DFT results

transition-state theory on r2SCAN+rVV10 run on a-HfO₂ (6.7 OH/nm²), reaction O-H* + HfCp(NMe2)3 → O-Hf(C5H5)(NMe2)2* + HNMe2 (HfCp(NMe2)3 = (cyclopentadienyl)tris(dimethylamido)hafnium) at a full inhibitor layer of methanesulfonic acid (bound by MeSO3H + OH* → CH3SO3* + H2O; 4.2 per nm²), less one molecule per cell,, 1.19 nm² cell, gas at 10 Pa (remark: not checked against measurements; a spectator ligand has slipped on or left its metal; an unconfirmed saddle; one patch of a glass that a learned potential made; the reference layer relaxed to a lower form; with estimated vibrations) finished: activation energy for reaction out of the adsorbed state from the Arrhenius equation at 250 °C = 1.49 eV, log10(A / s⁻¹) for the reaction from the adsorbed state at 250 °C = 8.1, decadic logarithm of the rate coefficient in s⁻¹ for reaction out of the adsorbed state at 250 °C = -6.3, log10 γ (γ = reaction probability per collision) at 250 °C = -19.2
DD-r2SCAN run on Si (silicon), substitutional tin atom complexed with nitrogen in an interstitial position (Sn_Si–Nᵢ), in its lowest form at each charge finished: lowest diagonal component of the elastic dipole tensor in its principal axes, for charge state +1 and a Fermi level at the valence band edge (positive if it swells the crystal) = -2.8 eV, intermediate principal value of the force dipole tensor (elastic dipole, positive for dilation of the crystal) in the +1 charge state, EF at the valence band top = 13.3 eV, P_max(q = +1, EF = E_VBM), largest eigenvalue of the elastic dipole tensor (positive = expansion) = 21.2 eV
transition-state theory on RPBE with r2SCAN+rVV10's prefactor run on boron adatom on copper (111) (remark: the same calculation in r2SCAN+rVV10 missed its lab check on barriers) finished: per-path rate constant for hopping in the lowest-barrier direction at 25 °C = 2.8e+11 s⁻¹
ωB97M-V//ωB97X-D3(BJ) run on gas-phase dissociative electron attachment e⁻ + CoMe(CO) → CoMe⁻ + CO (remark: not checked against measurements; a ground state's spin is unsure) finished: thermochemical reaction threshold ΔE(0 K) = 0.69 eV
r2SCAN+rVV10//rev-vdW-DF2 run on F-transfer step from adsorbed W(C₂H₅)F to the W(110) surface, W(C₂H₅)F* → W(C₂H₅)* + F* (remark: this method puts whole depositions too far uphill) finished: ΔE_rxn (species adsorbed separately) = 0.85 eV
ωB97X-D3(BJ) run on gaseous SiH3(NiPr2), name: (diisopropylamino)silane (DIPAS) finished: distance from the Si centre to the nearest ligand H atom = 1.486 angstrom, largest Si–H separation between centre and ligand = 1.496 angstrom, silicon–nitrogen distance = 1.716 angstrom, minimum H-Si-H angle = 107 degrees, maximum H-Si-H angle = 110 degrees, smallest H–Si–N valence angle = 108 degrees
r2SCAN + Boltzmann transport with electron-phonon scattering run on B19 CdMg, axes b < a < c (remark: this method missed its lab check on Hall coefficients for a constant mean free path) finished: weak-field ordinary Hall coefficient at 295 K with the magnetic field along the a axis = 0.139 ×10⁻¹⁰ m³/C, ordinary Hall coefficient R0 at 295 K in a weak field parallel to b (negative for electron-like carriers) = 0.640 ×10⁻¹⁰ m³/C, low-field ordinary Hall coefficient RH at 295 K for B ∥ c = 1.59 ×10⁻¹⁰ m³/C, orientation-averaged normal Hall coefficient at 295 K (low field, negative for n-type conduction) = 0.791 ×10⁻¹⁰ m³/C, μ_Hall (295 K, e-ph scattering only, from direction-averaged quantities) = 12 cm²/(V s)
harmonic transition-state theory on rev-vdW-DF2 run on elementary step Ta(CH₃O)₂* + * → Ta(CH₃O)* + CH₃O* on Al-terminated Al₃Ta(110) (remark: this method missed its lab check on barriers; the saddle has no imaginary mode on a rigid slab; an earlier saddle may be higher) finished: log10 of the forward rate coefficient in s⁻¹ at 200 °C = 5.5, log10 of the forward rate coefficient in s⁻¹ at 300 °C = 6.7, log10 of the forward rate coefficient in s⁻¹ at 400 °C = 7.6, log₁₀(k_−1/s⁻¹), reverse step, per site with θ = 1 for each reacting adsorbate, T = 300 °C = 8.6